| compound | symmetry | case | method | result |
|---|---|---|---|---|
| GaNTi<sub>2</sub> | R-3m, rhombohedral | at p = 20 GPa | rev-vdW-DF2 | density of states N(E) averaged over approximately E<sub>F</sub> ± 0.2 eV 0.348 states/eV per atom; average v<sub>F</sub> 3.800 10⁵ m/s |
| Ag<sub>2</sub>Ba<sub>2</sub>S<sub>5</sub>SeY<sub>2</sub> | Cm, monoclinic | - | r2SCAN+SOC | calculated E<sub>g</sub> 1.35 eV |
| Li3Nb3Fe2OsSn3 | Imm2 | - | DFT-PBEsol | G<sub>VRH</sub> 79.88 GPa; modulus of elasticity (Hill average) 206.2 GPa; maximum zone-centre vibrational frequency of the computational cell 473.2 cm⁻¹; ΔH<sub>mix</sub> relative to LiNbFeSn (F-43m) and LiNbOsSn (F-43m) 5.653 meV/atom; isotropic Poisson ratio (VRH) 0.290; longitudinal acoustic velocity (polycrystalline average) 5.461 km/s |
| anatase O<sub>2</sub>Ti | - | +1.6% axial strain along [001] at fixed cross-section | DFT-PBEsol | energy relative to the unstrained structure 1.740 meV/atom; stress along the uniaxial loading direction (positive for tension) 3.069 GPa |